First-principles data

[PBEsol on rescaled r2SCAN geometries] one fluorine atom introduced into the amorphous Hf₄₁Si₁₁N₄₈ structure, single cell, most stable site, neighbours Hf 2.08, Hf 2.17, N 2.58 Å, no ZPE (remark: not checked against measurements; a learned potential made the glass): solution energy E_sol at the lowest-energy site (per atom, referenced to F₂ gas) = -4.39 eV
[PBEsol on rescaled r2SCAN geometries] one hydrogen atom introduced into the amorphous Ta₅₀C₂₅N₂₅ structure, 1 cell, minimum-energy site, neighbor distances d(Ta) = 1.90, 2.05, 2.15 Å, excl. ZPE (remark: not checked against measurements; a cell of the glass isn't fully settled; a learned potential made the glass): solution energy E_sol at the lowest-energy site (per atom, referenced to H₂ gas) = -0.67 eV
[DFT (r2SCAN)] one bromine atom introduced into the amorphous TaN structure, in one cell, at the most stable site, with nearby atoms Ta 2.67, Ta 2.70, N 2.74, Ta 2.88, Ta 2.88, N 2.94, Ta 3.02 Å away, without zero-point energy (remark: not checked against measurements; a cell of the glass isn't fully settled; a most stable site has a host atom moved to another place, and a lower one may have been missed; a learned potential made the glass): solution energy E_sol at the lowest-energy site (per atom, referenced to Br₂ gas) = 1.03 eV
[PBEsol on rescaled r2SCAN geometries] one carbon atom introduced into the amorphous Ti₄₂C₁₇N₄₁ structure, in one cell, at the most stable site, with nearby atoms N 1.33, C 1.45, Ti 2.11, Ti 2.38, Ti 2.60, Ti 2.67 Å away, without zero-point energy (remark: not checked against measurements; a most stable site has a host atom moved to another place, and a lower one may have been missed; a learned potential made the glass): lowest-energy-site solution energy per atom vs. diamond = -0.01 eV
[PBEsol on rescaled r2SCAN geometries] an extra O atom in amorphous Ru50Ti50, mean over cells, without zero-point energy (remark: not checked against measurements; a learned potential made the glass): incorporation energy per atom at the most stable site (triplet O₂ gas reference) = -4.28 eV
[PBEsol on rescaled r2SCAN geometries] an extra Ar atom in amorphous Ti37Al27C36, mean over cells, without zero-point energy (remark: not checked against measurements; a site's energy may be too low, if the glass itself settled; a most stable site has a host atom moved to another place, and a lower one may have been missed; the glass itself settled at a site, which makes this unsure; a learned potential made the glass): E_sol at the most favorable site per atom, from gaseous Ar = 3.49 eV
[RPBE on rescaled r2SCAN geometries] one argon atom introduced into the amorphous Ta₄N₅ structure, in one cell, at the most stable site, with nearby atoms Ta 2.64, N 2.76, Ta 2.95, N 2.96, N 3.03, N 3.03, Ta 3.23, Ta 3.37 Å away, without zero-point energy (remark: not checked against measurements; a cell of the glass isn't fully settled; a most stable site has a host atom moved to another place, and a lower one may have been missed; a learned potential made the glass): E_sol at the most favorable site per atom, from gaseous Ar = 2.61 eV
[PBEsol on rescaled r2SCAN geometries] an extra C atom in amorphous Ta75Si25, in one cell, at the most stable site, with nearby atoms Ta 2.15, Ta 2.16, Ta 2.16, Ta 2.18, Ta 2.23, Ta 2.30 Å away, without zero-point energy (remark: not checked against measurements; a learned potential made the glass): lowest-energy-site solution energy per atom vs. diamond = -1.77 eV